First-principles data

[one-shot HSE06 on r2SCAN+rVV10 orbitals and geometries] unsupported (211) nanosheet comprising 5 cationic layers of antipolar Pbca-ZrO2, indexing cell: 10.1 × 5.3 × 5.1 Å, surface substitution: O → 2 F, count on each face: 4 per 91 Å² cell (remark: not checked against measurements): surface energy γ (mean of both faces, relative to the crystal and free HF and H2O at 0 K) = -0.23 J/m^2, energy above the monoclinic bulk (space group P21/c), with HF and H2O referenced to the free molecules at 0 K = -11.7 meV per cation, polymorph energy of the bulk from which the slab was cut, measured from the monoclinic (P21/c) bulk = 54.5 meV per cation, substitution energy per O replaced with 2 F, relative to the clean slab, with HF as reactant and H2O as by-product (negative if exothermic) = -1.961 eV, IP − IP_bare (each from the bulk valence band edge and averaged over both faces) = 0.86 eV
[LDA on r2SCAN+rVV10 geometries] unsupported 6-cation-layer Hf0.5Zr0.5O2 (101) slab cleaved from the tetragonal P42/nmc phase, indexing cell: 3.6 × 3.6 × 5.2 Å, cation order: alternating Hf/Zr planes, surface cell: 1×2, adsorbates: none (remark: not checked against measurements; it may have no barrier to the lower form; only metastable): surface energy γ (mean of both faces) = 1.42 J/m^2, excess energy over the monoclinic bulk crystal (space group P21/c) = 418.3 meV per cation, magnitude of the vacuum potential step across the slab = 0.03 eV